crystal	symmetry	system	method	remark	result
monoclinic ZrCu2SSeTe	C2/m, #12	(001) slab, d_slab = 21.1 Å	r2SCAN+rVV10	-	calculated energy gap 0.46 eV
triclinic ordered WSe1.5Te0.5	P1, #1	S on the Se site (S_{Se}) (site 5 of 6), 1 out of 12	HSE06+D3(BJ)	-	energy of substitution -0.53 eV
CoPd2	Immm	(110) surface, 10.9 Å film	r²SCAN	-	work function Φ 4.85 eV
orthorhombic Al3Pd5	Pbam, #55	Cd on the Pd site (Cd_{Pd}) (next to 6 Al and 7 Pd), 10% Cd doping	r²SCAN	-	lattice parameter a 5.460 Å; unit-cell edge length b 10.67 Å; lattice constant c 4.056 Å; average of the 13 shortest interatomic distances from the doping site 2.860 Å; change in average atomic volume 3.187 %
trigonal Ni8Co3Fe	P-31m, #162	(10-10) slab, d_slab = 7.4 Å	HSE	doubtful: the cells may be in different spin or electronic states, so their differences needn't come from the stated change	N(E) within ~0.2 eV of E_F 0.191 states/eV per atom; spin polarisation in the vicinity of the Fermi level 13.50 %; max. atomic spin moment m_s 3.394 μB
tetragonal MoTa2O6	P4_2/mnm, #136	(001) slab, d_slab = 8.5 Å	HSE	doubtful: it includes the strain energy of another functional's geometry	surface energy 2.56 J m-2
tetragonal Zn3CuHf4	P4/mmm, #123	(110) slab, d_slab = 6.8 Å	BEEF-vdW	doubtful: it includes the strain energy of another functional's geometry	surface energy 1.77 J m-2
hexagonal Ni2Nb	P6_3/mmc, #194	(10-10) slab, d_slab = 8.2 Å	BEEF-vdW	-	calculated energy gap 0.00 eV
orthorhombic Ni2PtB	Cmcm, #63	(001) slab, d_slab = 10.5 Å	DFT-LDA	doubtful: it includes the strain energy of another functional's geometry	surface energy 2.57 J m-2
orthorhombic Ni5Ge	Cmme, #67	(110) slab, d_slab = 6.0 Å	r²SCAN	-	surface energy 1.80 J m-2
Sn2La3BiPb2O12	R3	-	r²SCAN	doubtful: it includes the strain energy of another functional's geometry	formation energy referenced to the R3 phases of SnBi2PbO6 and SnLa2PbO6 7.194 meV atom⁻¹
monoclinic Hg7CdS4Se4	Pm, #6	Ag on the Hg site (Ag_{Hg}) (site 4 of 7), 1 out of 14	WC	-	calculated electronic gap between occupied and empty levels 0.000 eV
rhombohedral InAgSe2	R-3m, #166	Zn on the In site (Zn_{In}), 1 out of 7	OFR2	-	N(E) within ~0.4 eV of E_F 0.387 states/eV per atom
MgSn2	R32	-	r²SCAN	doubtful	N(E) within ~0.4 eV of E_F 0.414 states/eV per atom
CuNiIrS4	Imma	Co substituting for Ni, 1 in 4	PET-OMat-S (machine-learned potential)	-	energy of substitution -0.25 eV
Zr2TiS4Se2	Cm	sheet, 1 layer	r2SCAN+D3(BJ)	doubtful	calculated direct band gap 0.722 eV
Ti4RuNi3	P4/mmm	Co substituting for Ru, 1 in 4	r²SCAN	-	energy of substitution 0.96 eV
MgLaAgSi2	I-4m2	neutral Si-on-Mg antisite, 25-atom cell	GGA-PBEsol	-	N(E) within ~0.4 eV of E_F 0.425 states/eV per atom
trigonal MnSrTeO6	P312, #149	neutral Mn self-interstitial (Mn_{i}), 27-atom supercell	GGA-PBEsol	doubtful: the moment doesn't fit the electron count, so bands are partly filled on this k-mesh	calculated max. energy gap near E_F 0.292 eV; calculated electronic gap between occupied and empty levels 0.000 eV
triclinic GaPd8Te2	P-1, #2	-	r2SCAN+SOC	doubtful: it includes the strain energy of another functional's geometry	formation energy -0.35 eV/atom
K2CuO2	-	(110) film, about 11 Å thick (on the ordered crystal's own axes), with Hg for the outermost Cu	r²SCAN	-	EA 3.60 eV
delafossite PdRhO2	-	(10-10) slab, d_slab = 4.4 Å	HSE	doubtful: it includes the strain energy of another functional's geometry	surface energy 1.71 J m-2
trigonal Sn2AuZr6	P31m, #157	neutral Zr-site vacancy (V_{Zr}) (13-fold site), 27-atom supercell	r²SCAN	-	avg. 1NN radial relaxation around the defect (+ outward, − inward) -0.037 Å; maximum atomic displacement in the host lattice 0.141 Å
orthorhombic Zn8S3O2SeTe2	Pmm2, #25	-	GGA-PBEsol	-	calculated energy gap 0.00 eV
monoclinic AlAgSiTe2Se2	C2, #5	-	r²SCAN	doubtful	electron effective mass m* 0.31 m_e
Sc2MoO6	P42/mnm	neutral Sc-on-Mo antisite, 36-atom cell	HSE	-	calculated max. energy gap near E_F 1.842 eV; calculated electronic gap between occupied and empty levels 0.139 eV; M_tot per cell 3 μB; max. atomic spin moment m_s 0.651 μB
Zr6In4AlGa	I4/mmm	-	r²SCAN	-	N(E) within ~0.4 eV of E_F 0.625 states/eV per atom; Hill shear modulus 55.19 GPa; isotropic Young's modulus in the Voigt–Reuss–Hill (VRH) scheme 140.4 GPa; formation energy referenced to the P4/mmm phases of Zr3In2Al and Zr3In2Ga 3.025 meV atom⁻¹; Poisson's ratio (Voigt–Reuss–Hill average) 0.272; longitudinal wave velocity of the polycrystalline aggregate 4.919 km/s
monoclinic CuZnAg4La8Mg2	P2/m, #10	-	HSE	-	N(E) within ~0.4 eV of E_F 0.846 states/eV per atom
BaSrAgB2S6	Cm	-	TM	-	volume per atom 21.8 Å³ per atom
monoclinic SnWF5	C2/c, #15	(100) slab, d_slab = 8.4 Å	r2SCAN+SOC	-	EA 4.16 eV
orthorhombic MoWGe2Si2	Amm2, #38	neutral Mo-site vacancy (V_{Mo}), pure-element reservoirs, 36-atom supercell	r²SCAN	-	E_form 2.89 eV
SrPtAuSn2	P4/nmm	(100) surface, 4.7 Å film	HSE	-	calculated energy gap 0.00 eV